Calculated properties

## cubic PbTiO<sub>3</sub> in Pm-3m, V<sub>O</sub><sup>0</sup>
r2SCAN results
change of the net moment by a vacancy: 0.00 μB

## monoclinic Gd<sub>2</sub>MoO<sub>6</sub>, V<sub>O</sub><sup>0</sup>
r2SCAN+U results
change of the net moment by a vacancy: 0.00 μB